Computed values

According to DFT-r2SCAN, cubic WCo$_7$ (Fm$\bar{3}$m, #225) has a Re(ε) at 633 nm of -5.2 and an absorptive part ε$_2$ of the complex permittivity for 633 nm light of 40.

According to r²SCAN+rVV10, triclinic C$_{13}$H$_{16}$N$_2$O$_5$ (P$\bar{1}$, #2) has a n(N 2p) per atom summed over filled states of 2.8 and a barycentre of the filled part of the N 2p band referenced to the valence band edge E$_v$ of -6.75 eV.

At the r²SCAN+U level, NaIn2MoF8 (C2/m) shows a hole effective mass along the b axis of 2.5 mₑ, a hole effective mass along [001] of 4.4 mₑ and a hole effective mass along a* of 7.5 mₑ.

At the DFT-r2SCAN level, orthorhombic Zr$_4$Ru$_3$Ir (Pmmm, #47) shows a Zr 4d partial density of states at the Fermi level per eV per Zr atom of 0.35, a Ru 4d partial density of states at the Fermi level per eV per Ru atom of 0.49 and an Ir 5d partial density of states at the Fermi level per eV per Ir atom of 0.49.